DFT results

Ge(001)-(2×1):H surface, apart from the reacting sites, reaction GeH3Cl(g) → GeH3* + Cl* (dissociative adsorption) at the two atoms of one dimer (bare Ge and bare Ge), 2.56 nm² cell / r2SCAN+rVV10 / d(Ge-Ge) of the new bond, product: 2.42 angstrom / interatomic distance of the newly created Cl-Ge bond in the reaction product: 2.20 angstrom